Computed values

Formula, System, Method, Remark, C_Q (e²qQ/h) of ¹⁷O [MHz], EFG tensor asymmetry
amorphous In-Ga-Zn oxide (In:Ga:Zn = 4:2:3), "O atom (bonded to 1 In, 1 Ga and 2 Zn at 1.90 to 2.19 Å), defect-free, quenched sample 1", DFT (r2SCAN), such values missed their lab check; a learned potential made the glass, 2.71, 0.73